Compound; Space group; System; Method; Calculated maximum gap around the Fermi energy [eV]; Calculated E_gap (HOMO-LUMO) [eV]; experiment
tetragonal germanium diselenide; #122; neutral Se vacancy (VSe), 30-atom supercell; evGW0@PBEsol; 2.237; 2.237; undoped GeSe2 (amorphous, glass): optical gap 2.24 eV (approximate)
rhombohedral Ga3PSb2; #146; neutral O at an interstitial site (O_{i}), 24-atom supercell; HSEsol+SOC; 0.341; 0.341; -
W3Se2Te4; P-6m2; -; HSE06; 0.633; 0.633; -
MgLa2ZrO6; P21/c; -; HSE06; 5.961; 5.961; -